Simulation summary

An O atom (bonded to 2 In and 1 Zn; 2.94 Å from the defect) at an O vacancy (charge 0; the missing O was bonded to 1 In, 1 Ga and 2 Zn; nearest metals In at 1.7 Å, Ga at 1.7 Å, Zn at 2.4 Å, Zn at 2.8 Å and In at 3.6 Å) in am-InGaZnO₄ was studied in LAK on r²SCAN geometries (remark: such values missed their lab check; a learned potential made the glass), where its NQCC C_Q for ¹⁷O equals 3.71 MHz.